Computed values

a-InGaZnO4 obtained at a quenching rate of 270 K ps⁻¹, O atom (bonded to 2 In, 1 Ga and 1 Zn; 2.64 Å from the defect) at interstitial H (charge +1; as a hydroxyl; nearest metals Zn at 2.6 Å, Ga at 2.7 Å, In at 2.7 Å, Zn at 2.7 Å and Zn at 2.8 Å) by HSE06 on r2SCAN geometries (remark: such values missed their lab check; a learned potential made the glass; the sign means little, as η is near 1) => quadrupole coupling C_Q of ¹⁷O -0.77 MHz